[PBEsol] LuCu4Au (F-43m): density of states N(E) averaged over approximately EF ± 0.2 eV = 0.549 states/eV per atom, shear modulus (VRH average) = 49.41 GPa, Hill Young's modulus EH = 133.0 GPa, C11 = 208.4 GPa, C12 = 111.5 GPa, C44 = 50.08 GPa
[PBEsol+SOC] VPdSb (F-43m), at 2.5 GPa: density of states N(E) averaged over approximately EF ± 0.2 eV = 1.207 states/eV per atom, maximum local spin moment = 1.910 Bohr magnetons, largest magnitude of the atomic orbital moment μL = 0.022 Bohr magnetons
[HSE06] TaMoVCrC2 (P4mm): density of states N(E) averaged over approximately EF ± 0.2 eV = 0.416 states/eV per atom, shear modulus (VRH average) = 185.3 GPa, Hill Young's modulus EH = 459.6 GPa, C11 = 533.8 GPa, C12 = 226.2 GPa, C13 = 146.5 GPa
[WC] Hf2PdPt3 (P4mm), lattice fixed to that of Hf2PdAu3: density of states N(E) averaged over approximately EF ± 0.2 eV = 0.564 states/eV per atom
[PBEsol] HfV2O (Cmmm): density of states N(E) averaged over approximately EF ± 0.2 eV = 1.054 states/eV per atom, avg. Fermi velocity vF = 2.106 10⁵ m/s, DOS spin polarization near EF = 3.64 %, maximum local spin moment = 0.118 Bohr magnetons
[PBEsol] PtNi2Al (I-4m2): density of states N(E) averaged over approximately EF ± 0.2 eV = 1.204 states/eV per atom, avg. Fermi velocity vF = 2.144 10⁵ m/s, DOS spin polarization near EF = -23.75 %, maximum local spin moment = 0.167 Bohr magnetons
[BLYP] Mg2B (R-3m): density of states N(E) averaged over approximately EF ± 0.2 eV = 0.320 states/eV per atom
[rSCAN] WP (I41md): density of states N(E) averaged over approximately EF ± 0.2 eV = 0.508 states/eV per atom, avg. Fermi velocity vF = 4.931 10⁵ m/s
[v2-sregTM] B2 RhAl (Pm-3m), -1% uniaxial strain along [110]: density of states N(E) averaged over approximately EF ± 0.2 eV = 0.277 states/eV per atom, avg. Fermi velocity vF = 5.549 10⁵ m/s
[HSE06] Mg2Cu3Sb (R-3m): density of states N(E) averaged over approximately EF ± 0.2 eV = 0.248 states/eV per atom
[PBEsol] CaYAuAg (F-43m): density of states N(E) averaged over approximately EF ± 0.2 eV = 0.671 states/eV per atom, avg. Fermi velocity vF = 5.784 10⁵ m/s, shear modulus (VRH average) = 28.46 GPa, Hill Young's modulus EH = 75.23 GPa, C11 = 99.11 GPa, C12 = 55.87 GPa
[LDA] ScRuNiIn (F-43m): density of states N(E) averaged over approximately EF ± 0.2 eV = 0.334 states/eV per atom, avg. Fermi velocity vF = 3.797 10⁵ m/s
[SCAN] Ti4C2GeSn (P-6m2): density of states N(E) averaged over approximately EF ± 0.2 eV = 0.396 states/eV per atom
[HSE06] Y6InBiO2 (Fm-3m): density of states N(E) averaged over approximately EF ± 0.2 eV = 0.801 states/eV per atom
[PBEsol+SOC] Al (P6/mmm): density of states N(E) averaged over approximately EF ± 0.2 eV = 0.438 states/eV per atom, avg. Fermi velocity vF = 13.48 10⁵ m/s
[MS2] Ti2VSi2 (P4/mbm), +1% uniaxial strain along [110], other dimensions held: density of states N(E) averaged over approximately EF ± 0.2 eV = 0.525 states/eV per atom
[r²SCAN+D3(BJ)] Sn2Se3Te (P3m1): density of states N(E) averaged over approximately EF ± 0.2 eV = 0.151 states/eV per atom
[HISS] La4Ti2MgZnN2 (I4/mmm): density of states N(E) averaged over approximately EF ± 0.2 eV = 0.464 states/eV per atom, DOS spin polarization near EF = 16.38 %, maximum local spin moment = 0.759 Bohr magnetons
[HSE03+SOC] Zr3Hf2AlC2 (P3m1): density of states N(E) averaged over approximately EF ± 0.2 eV = 0.331 states/eV per atom
[HSE06] Ti4Ag3Hg (I4/mmm): density of states N(E) averaged over approximately EF ± 0.2 eV = 0.956 states/eV per atom
[HSE06+D3(BJ)] P (P2/m), -0.5% uniaxial strain along [010]: density of states N(E) averaged over approximately EF ± 0.2 eV = 0.004 states/eV per atom, E_strain = 0.253 meV/atom, uniaxial stress (tension positive) = -0.896 GPa
[BEEF-vdW] SrPd2Ga (R-3m): density of states N(E) averaged over approximately EF ± 0.2 eV = 0.483 states/eV per atom, avg. Fermi velocity vF = 6.440 10⁵ m/s
[PBEsol] Co2CdGe2 (P-3m1): density of states N(E) averaged over approximately EF ± 0.2 eV = 0.814 states/eV per atom, shear modulus (VRH average) = 37.93 GPa, Hill Young's modulus EH = 103.8 GPa, C11 = 159.6 GPa, C12 = 85.82 GPa, C13 = 109.0 GPa
[LDA] NbRhCo4 (F-43m): density of states N(E) averaged over approximately EF ± 0.2 eV = 1.734 states/eV per atom, DOS spin polarization near EF = -58.30 %, maximum local spin moment = 1.263 Bohr magnetons